DFT results

PBEsol predicts that brittle cleavage along a (0001) sheet of Cd solutes occupying Co lattice sites in cobalt (Co) (P63/mmc, no. 194) (Γ_Cd = 4.78 nm⁻² (1 per 4 primitive 2D cells), cell charge q = 0, cleaved between atomic planes spaced by 1.98 Å) (remark: not checked against measurements) has a change in work of separation per Cd solute atom vs. the undoped crystal, without surface relaxation of -1.14 eV, a critical cleavage stress σc for rigid separation of 30.8 GPa and a relative change in peak traction with respect to the pure crystal of -15.1 %.